Simulation summary

Formula  Space group  Case  measured  Method  Theoretical bandgap energy [eV]
TaRh  Pmma  -  TaRh (phase not stated): band gap = 0 eV (a metal, no gap)  PBEsol+SOC  0.00
As₂S₃  Pnma  cell parameters taken from As₂Se₃  unstrained As2S3 (amorphous): optical gap = 2.3 eV (absorption edge, glass)  r2SCANh  1.65
PtV2S6  C2/m  +2% uniaxial strain along [010], other dimensions held  -  r2SCAN+D3(BJ)  0.00
La₂BiAs  P4/mmm  -  -  HSE06  0.00
In4SnS4  Pa-3  on the lattice of In4SnSe4  -  BEEF-vdW  0.84
PbGa₂  I4/mmm  -  -  r²SCAN  0.00
PdPt5Ge3  Amm2  -  -  HSE06  0.00
TaRuCoGa  P4̄2m  -  -  HSE06  0.00
Ge₃SSe₂Te₃  P3m1  -  -  rev-vdW-DF2  0.00
Li5HCl4  I4/mmm  -  -  r²SCAN  5.31
Na₃AlF₆  I4/mmm  at 20 GPa  -  DD-PBE0  12.25
TaMo₇  P4/mmm  [110] axis strained by -2.4%, remaining dimensions unchanged  -  MS-PBEl  0.00
Cs2NaNF6  Fm-3m  at 3 GPa  -  DD-PBE0  5.89
C20H14F4O4  P-1  at 0.5 GPa  -  HSE06+D3(BJ)  3.55
In5AsSb4  Cmmm  -  -  MS-PBEl  0.00
ScCrW₄  Cm  at 3 GPa  -  HSE06  0.00